DFT results

triclinic YbS$_2$ (#2) was studied in DFT (r2SCAN), where its energy of formation equals -1.65 eV/atom.
Within DFT (r2SCAN), gamma-brass Cu$_9$In$_4$ is found to have a nearest neighbours (Cu–Cu) of 2.49 Å and a nearest neighbours (Cu–In) of 2.58 Å.